DFT results

PET-MAD-S 1.6 (machine-learned potential) predicts that rhombohedral ordered Ge1.5Si1.5N4 in R3 (-1.5% uniaxial strain along [0001]) has a strain energy Es of 3.583 meV/atom and a stress along the uniaxial loading direction (positive for tension) of -7.240 GPa. DFT (PBEsol) gives tetragonal AgAu5Sb in P4/mmm an E_f of 0.0 eV atom⁻¹. r2SCAN meta-GGA gives tetragonal Al5Co4Ir in P4/mmm an average DOS within approximately ±0.2 eV of the Fermi level of 0.404 states/eV per atom, a Voigt–Reuss–Hill shear modulus of 134.5 GPa, an E_Hill of 332.0 GPa, an elastic stiffness constant C11 of 346.3 GPa, an elastic stiffness constant C12 of 146.7 GPa and an elastic stiffness constant C13 of 130.7 GPa. r2SCAN meta-GGA predicts that rhombohedral Co9ZrHf2 in R-3m has an average DOS within approximately ±0.4 eV of the Fermi level of 1.419 states/eV per atom. PET-OMat-S (machine-learned potential) predicts that orthorhombic Mo6Ta5Nb in Immm (remark: without LO-TO splitting) has a top zone-centre optical mode of 235 cm^-1. HSE06 hybrid DFT predicts that triclinic AgNaI6 in P-1 (+0.75% biaxial strain in the (001) plane) (remark: doubtful) has a hole effective mass (harmonic mean over directions) of 0.488 m₀. HSE06 hybrid DFT gives LuMn2Sn2 in I4/mmm (remark: not the ground state) an average DOS within approximately ±0.2 eV of the Fermi level of 0.519 states/eV per atom and a largest local magnetic moment (spin contribution) of 4.392 μB. r2SCAN meta-GGA gives cubic PbFeBa2O6 in Fm-3m (at 6 GPa) (remark: not the ground state) a length of lattice vector a of 8.109 Å, a density of 7.894 g cm⁻³, a mean nearest-neighbour distance of 2.127 Å, a minimum first-shell coordination distance d_min of Pb of 2.142 Å, a first-shell Pb bond distance (max.) of 2.142 Å and a (V − V0)/V0 of -3.835 %.